1. rhombohedral RbBiOTe (R3m): MACE-MPA-0 (machine-learned potential) formation energy -0.87 eV/atom